1. triclinic Ag2Hg4B2Se3S5 in P1, #1: B3PW91 (remark: doubtful: it includes the strain energy of another functional's geometry) mixing energy relative to AgHg2BS4 and AgHg2BSe4 in the Pmn21 structure -5.141 meV/atom